| Formula | System | Theory | Remark | Nuclear quadrupole coupling constant C_Q of ⁶⁷Zn [MHz] | η (EFG) |
|---|---|---|---|---|---|
| InGaZnO4 (amorphous, low density, 5.53 g/cm³) | Zn atom (bonded to 4 O; 2.47 Å from the defect) at an O vacancy holding one H (charge -1; as H on metal; the missing O was bonded to 1 In and 2 Zn; nearest metals Zn at 1.2 Å, In at 1.9 Å, Zn at 2.1 Å, Ga at 3.1 Å and Zn at 3.7 Å) | r²SCAN | such values missed their lab check; a learned potential made the glass; metals trap two of the electrons, and in HSE06 such forms are almost never as stable as charge +1; includes a lasting rearrangement of the glass | 35.5 | 0.63 |